Task: estimate the r2SCAN+rVV10 result for phenol adsorbed on Ru(0001), with a full layer of H in fcc hollows (molecularly adsorbed at 0.99 per nm²).
Answer: nearest nonbonded approach of adsorbate O to surface Ru 3.49 Å